Compound & Symmetry & System & Functional & Result \\
\hline
zinc-blende SiGe & F-43m & -1.5% biaxial strain in the (001) plane & PET-OMAD-S (machine-learned potential) & energy relative to the unstrained cell 3.931 meV/atom; mean in-plane stress, positive in tension -2.021 GPa \\
Na2FBr & Pmmn & -2.4% biaxial strain in the (100) plane, other dimensions held & DFT-PBE & mean distance to the nearest neighbour 2.476 Å; shortest distance from Na to its first shell of neighbours 2.326 Å; longest distance from Na to its first shell of neighbours 2.465 Å \\